First-principles data

At the DFT (LDA) level, GaVSe4 in P-1 (remark: doubtful: it includes the strain energy of another functional's geometry) shows a total energy with respect to the Pnc2-ordered phase of -14.35 meV per atom.